Simulation summary

- 1:2 ordered perovskite barium magnesium tantalate: DFT-HSE06 calculated direct gap Eg^dir 5.11 eV, calculated Eg^SOC 4.86 eV, mass density 7.64 g/cc, formation energy with respect to competing phases -59 meV atom⁻¹ [experimental value: density = 7.637 g/cm³ (hexagonal perovskite, ceramic, X-ray density)]
- Cu2S3Si in Cmc21: strained cells' stresses (r2SCAN+rVV10) longitudinal elastic stiffness given to AMSET 145 GPa